Calculations on the aqueous cleavage of the Si-O bond of Si(OSiH3)(OH)2-OSiH3 (a cluster model of SiO2) by HF with acetic acid (3 further explicit waters, etchant at 1 mol/L, its parts already together, associative path) with PBE0-D3(BJ)/SMD//B3LYP-D4 (remark: this method missed its lab check; the change with temperature is unreliable) yield a log10 of the Eyring rate constant per bond (s⁻¹) at 80 °C and 1 M preassociated etchant of 2.6.
Calculations on a substrate-free HfO2 film 5 cation layers thick, cut parallel to the (-111) plane of the monoclinic P21/c crystal (HCl uptake: 3 per 44 Å² per face) with LDA on r2SCAN+rVV10 geometries (remark: not checked against measurements; sensitive to the arrangement of H) yield an abs. face-to-face vacuum-level offset of 0.00 eV.
Calculations on the reaction Zn(NMe3)* + 2 F* → Zn vacancy + ZnF2(NMe3)(g) at a top Zn atom (originally bonded to 4 F and 1 O) on fluorinated w-ZnO(10-10) (11.9 F/nm²) (lateral cell area of 1.34 nm²) with HSE06-D3(BJ)//r2SCAN+rVV10 (remark: not checked against measurements; a state may be metastable; the surface is metastable, as it has a lower form) yield a desorption energy of the etching product of 2.64 eV.
Calculations on the reaction SiF3CH3* → SiF2CH3* + F* on CsCl-type RuSi(110) with non-spin-polarized r2SCAN+rVV10//rev-vdW-DF2 in VASP (remark: the same calculation in rev-vdW-DF2 missed its lab check; these minima needn't be the lowest) yield an ETS − E_min, with min the local minimum just before the transition state of 1.162 eV and a transition-state energy relative to the local minimum just after it on the reaction path of 0.243 eV.
Calculations on dissociative ionization of gaseous TiClBr3 into TiClBr2 + Br⁺ + 2 e⁻ by electron impact with r2SCAN-D4//ωB97X-D3(BJ) (remark: not checked against measurements) yield a thermochemical threshold Eth(0 K) of 15.33 eV.
Calculations on vanadium (V, which isn't a vacancy) on Ti's site in alpha-Ti in P63/mmc with PBEsol (remark: this method missed its lab check) yield a lowest principal value of the force dipole tensor (positive when it dilates the crystal) of -2.9 eV, a middle principal value of the elastic dipole tensor Pij (positive = expands the crystal) of -2.9 eV and a P1 (elastic dipole principal values ordered P1 ≥ P2 ≥ P3, positive for dilatation of the crystal) of -2.4 eV.
With r²SCAN, we obtain for an O atom (bonded to 1 In and 2 Zn; to 2 In and 2 Zn without the defect; 2.67 Å from the defect) at interstitial H (charge -1; as H on metal; nearest metals Zn at 1.8 Å, In at 1.8 Å, In at 2.6 Å, In at 3.2 Å and Ga at 3.3 Å) in am-InGaZnO4 (remark: such values missed their lab check; a learned potential made the glass; usually not the lowest form at this charge; includes a lasting rearrangement of the glass) a ¹⁷O quadrupole coupling C_Q (eQV_zz/h) of 4.24 MHz and an asymmetry parameter of the nuclear quadrupole interaction of 0.44.
With scalar-relativistic r2SCAN, we obtain for an isolated pair of neutral O and Co atoms (lowest electronic state found, spin-unrestricted) a ⟨S²⟩(R = 0.4 Å) of 3.83, a ⟨S²⟩(R = 0.45 Å) of 3.75, a ⟨S²⟩(R = 0.5 Å) of 3.75, a ⟨S²⟩(R = 0.6 Å) of 3.75, a ⟨S²⟩(R = 0.7 Å) of 3.75 and a ⟨S²⟩(R = 0.8 Å) of 3.75.
Calculations on the Mg–Ni pair (neutral atoms, isolated) (pair potential normalized to the Coulomb repulsion of the bare nuclei, lowest electronic state obtained) with scalar-relativistic r2SCAN (remark: not checked against measurements) yield a screening function at an interatomic distance of 0.15 Å of 0.350, a screening function at an interatomic distance of 0.2 Å of 0.267, a screening function at an interatomic distance of 0.25 Å of 0.212, a screening function at an interatomic distance of 0.3 Å of 0.168, a screening function at an interatomic distance of 0.35 Å of 0.132 and a screening function at an interatomic distance of 0.4 Å of 0.104.
Calculations on Ni in place of one Mo atom 4.0 Å below the stepped Mo(321) surface with rev-vdW-DF2 (remark: this method missed its lab check on pure metals) yield an E_sub (Ni replacing Mo, vs. solid Mo and FM solid Ni) of 0.82 eV.
Calculations on undoped tetragonal Hf0.25Zr0.75O2 (P42/nmc) with charge-uncompensated vacancies on 3.12% of O sites (unstressed, disorder represented by a single Zr24Hf8O62 quasirandom cell) with HSE06 (remark: not checked against measurements) yield a theoretical band gap (counting any defect levels) of 1.96 eV.
With PBE0-D3(BJ)//ωB97X-D3(BJ), we obtain for the gas-phase dissociative ionization e⁻ + HtBu-amd → (CH3)3CNHC(CH2)NC(CH3)3 + H⁺ + 2 e⁻ (parent molecule: N,N'-di-tert-butylacetamidine) a thermochemical threshold Eth(0 K) of 17.57 eV.
Calculations on Al3Lu in No. 221 with r2SCAN + defect scattering theory (remark: not checked against measurements; this defect holds the excess only below a site fraction of about 7e-08 at 400 °C) yield a dilute-limit residual resistivity increase per at.% of excess Lu, off-stoichiometry accommodated by vacancies on the Al sublattice of 44.4 μΩ cm.
Calculations on the gas-phase dissociation VF5 → VF4 + F with r2SCAN-D4//ωB97X-D3(BJ) (remark: not checked against measurements; a structure keeps a stray imaginary mode) yield an energy required to break the bond at T = 0 K of 3.38 eV.
With RPBE + transition-state theory with r2SCAN vibrations, we obtain for a titanium self-interstitial in Ti5Si3 in No. 193 (remark: the same calculation in r2SCAN missed its lab check on diffusion in compounds; its lowest form is Ti on Si's site plus Si interstitial; uses lower magnetic states in which it wasn't relaxed) a log10 Dd ∥ c (defect diffusivity in cm²/s, T = 300 °C) of -8.8.
Calculations on the band of the C-H stretch of CH bonded to three C (4 modes per cell) at the reacting site before the step C-H* + SiMe3(NMe2) → C-SiMe3* + HNMe2 on H/diamond(111) (one H on each outermost C) (lateral cell size 0.9 nm²) with rev-vdW-DF2 (remark: not checked against measurements) yield a per-cell infrared absorption intensity for light polarized normal to the surface of 52 km/mol.
Calculations on B on C's site in 3C-SiC in F-43m (3C polytype, charge 0, spin 1/2, about C1 symmetry, nucleus: C with 4 Si at 1.88 to 1.91 Å, 3.04 Å from the atom with the most spin) with DD-PBE0 on HSE06 geometries yield an isotropic HFCC for ¹³C of 9.80 MHz, a dipolar part of the ¹³C hyperfine interaction, (A∥ − A_iso)/2 of 5.90 MHz and a N↑ − N↓ in the atom's Voronoi cell of 0.054 electrons.
Calculations on the homogeneous gas reaction in which IrCl(CO)3 oxidatively adds H2 to afford IrH2Cl(CO)3 with ωB97X-D3(BJ) yield a H–H distance of the broken bond in the product of 2.19 angstrom, a product Mayer bond order (MBO) for the broken H–H bond of 0.00, a Ir-H distance (shorter new bond in the product) of 1.60 Å, a Ir-H Mayer bond order (shorter new bond in the product) of 0.80, a Ir-H distance (longer new bond in the product) of 1.61 Å and a Ir-H Mayer bond order (longer new bond in the product) of 0.78.
Calculations on substitutional N at the O site in a-InGaZnO with In:Ga:Zn = 1:3:2 (O site with d(O–Ga) = 1.82 Å and d(O–Zn) = 1.99, 2.00, 2.02 Å in the defect-free cell, εF at CBM, μ = ½E(N2) and ½E(O2)) with HSE06 (remark: a learned potential made the glass; not checked against measurements, and a related check on crystals missed; one site in one model) yield a ΔEf (charge +1) of 6.10 eV and a ΔEf (charge -1) of 3.61 eV.
Calculations on HfO2:Ca (Pca2₁, 3.12% cation-site substitution, 1.56% of O sites vacant for charge balance) ((111) layer strained biaxially by +2%, random alloy modelled by a single Hf31CaO63 SQS, no domain walls, long axis as 1 and polarization direction as 3, fluorite taken as the nonpolar reference) with r2SCAN+rVV10 (remark: not checked against measurements) yield a C11 of 312 GPa, a C22 of 383 GPa, a C33 of 385 GPa, a C23 of 118 GPa, a C13 of 87 GPa and a C12 of 116 GPa.
With r2SCAN-D4//ωB97X-D3(BJ), we obtain for the removal of PH3 from gaseous TaCl5(PH3) to leave TaCl5 (remark: not checked against measurements) an energy required to break the bond at T = 0 K of 0.59 eV.
With r2SCAN with semicore states, we obtain for an O atom (bonded to 1 Ga and 2 Zn at 1.80 to 1.96 Å) in amorphous phase of In-Ga-Zn-O with 1:3:6 cation stoichiometry (undefected host, quenched structure no. 1) (remark: such values missed their lab check; a learned potential made the glass) a ¹⁷O quadrupole coupling C_Q (eQV_zz/h) of 4.49 MHz.
With PBEsol on r2SCAN geometries, we obtain for Cu on Rh's site at the top of the slip by 1/6[11-2] on (111) in Rh in No. 225 (remark: not checked against measurements) a ΔE_seg (site adjacent to the fault plane, nearest position, negative = segregation favored) of -0.131 eV.
With r2SCAN+rVV10, we obtain for wurtzite InN, 180° domain wall, (11-20) wall plane (armchair 180° wall, a-lattice strained biaxially by +4%, ⊥ Ps) (remark: not checked against measurements; one structure has almost no gap; small changes of the gap are unreliable) a theoretical band gap (of a single domain, on the supercell's k-mesh) of 0.13 eV, a theoretical band gap (with the walls, on the supercell's k-mesh) of 0.05 eV, a VBM shift relative to a single domain of 0.06 eV and a conduction-band edge shift relative to a single domain of -0.03 eV.
With r2SCAN+rVV10, we obtain for a slab model of the orthorhombic Pca21 Hf0.5Zr0.5O2 (101) surface (free-standing, 6 cation layers) ((1×2) slab polarized along c, alternating planes of hafnium and zirconium, 1 O²⁻ per 74 Å² cell taken from the negative face and placed on the positive face) (remark: not checked against measurements) a surface energy γ (mean of both faces) of 2.04 J m⁻², an excess energy over the monoclinic bulk crystal (space group P21/c) of 820.3 meV per cation, a relative energy of the parent bulk polymorph, referenced to bulk monoclinic P21/c of 38.7 meV per cation, a ΔE per added surface charge pair vs. the bare slab (ΔE < 0 is favorable) of -0.945 eV, a vacuum level of the positively polarized surface relative to the negatively polarized surface of 0.58 eV and an ionisation energy minus that of the adsorbate-free film (taken from the bulk valence band edge, mean of both sides) of -0.19 eV.
With ωB97M-V//r2SCAN+rVV10, we obtain for HfCl4/a-SiO2 with 4.1 surface OH groups per nm² (molecular adsorption, coverage 0.69 nm⁻²) (remark: the same calculation in r2SCAN+rVV10 missed its lab check; distant slab atoms move, so it may depend on the cell's size; one small patch, and a learned potential made the glass; the surface is metastable, as it has a lower form) an Ead (negative values indicate attraction to the surface) of -1.44 eV.
With r²SCAN, we obtain for H in an interstitial site at the Si-terminated CoSi2(111)–Ti(0001) coincidence boundary (lowest-energy interstitial site, 1 solute atom per 0.86 nm², 7:12 surface-cell match, 10.9° rotation, Ti strains of -2.2% and -2.2%) (remark: not checked against measurements; an idealized interface, with no sites tried inside the Ti; the partner has distorted; the host has moments that may be an artifact; the interface was relaxed in a higher electronic state) a segregation energy referenced to an interstitial site in bulk CoSi2 (negative values favor segregation) of -1.79 eV.
With LAK, we obtain for B2 LuZn (cell and coordinates from the r²SCAN meta-GGA) a Fermi velocity averaged over the Fermi surface of 6.57 ×10⁵ m/s.
With LAK on r2SCAN geometries, we obtain for an O atom (neighbours Ga at 1.89 Å (which has 4 O), Ga at 1.90 Å (5 O), Ga at 1.99 Å (4 O); 3.97 Å from the defect) at an O vacancy holding one H (charge +1; as H on metal; the missing O was bonded to 2 Ga and 1 Zn; nearest metals Zn at 1.9 Å, Ga at 2.1 Å, Ga at 2.2 Å, Ga at 3.2 Å and Zn at 3.2 Å) in a-Ga-Zn-O (cation ratio Ga:Zn = 1:1) (remark: such values missed their lab check; a learned potential made the glass) a ¹⁷O quadrupole coupling C_Q (eQV_zz/h) of 4.47 MHz and an asymmetry parameter of the nuclear quadrupole interaction of 0.40.
With HSE06 (relaxed in HSE06), we obtain for substitutional N at the O site in a-InGaZnO with In:Ga:Zn = 1:1:4 (O site with initial bond lengths O–Zn 1.87, 1.92, 1.93 Å and O–In 2.24 Å, Fermi level at the CBM, chemical potentials from ½N2 and ½O2) (remark: a learned potential made the glass; not checked against measurements, and a related check on crystals missed; one site in one model) a ΔEf (charge +1) of 5.47 eV, a ΔEf (charge 0) of 4.87 eV and a ΔEf (charge -1) of 4.18 eV.
Calculations on NH3 on unpassivated, bare Co(0001) (molecular adsorption, coverage 1.19 nm⁻²) with RPBE (remark: the same calculation in r2SCAN+rVV10 missed its lab check) yield an Ead (negative values indicate attraction to the surface) of -0.43 eV.
Calculations on the aqueous cleavage of the Si-O bond of Si(OH)2-O in the ring Si(OH)2O(SiH2O)2 (a cluster model of strained SiO2) by acid hydrolysis with H3O⁺ (with 3 extra explicit water molecules and 1 M etchant, via an associative route) with ωB97M-V/SMD//B3LYP-D4 (remark: this method missed its lab check; probably too high, as the hydronium must stay beside the bond) yield an electronic energy of the reactant complex relative to the isolated reactants of -35.4 kJ mol⁻¹, an electronic energy of TS1 (Si–O bond formation) relative to the isolated reactants of -1.3 kJ mol⁻¹, an electronic energy of formation of the first intermediate (adduct) from the isolated reactants of -5.8 kJ mol⁻¹, a second-step (H transfer) transition-state electronic energy relative to the reactants at infinite separation of 27.8 kJ mol⁻¹, an E_elec rel. to isolated reactants (2nd intermediate, adduct) of 22.7 kJ mol⁻¹ and an electronic energy of transition state 3, where the silicon–oxygen bond breaks and hydrogen is transferred, relative to infinitely separated reactants of 24.6 kJ mol⁻¹.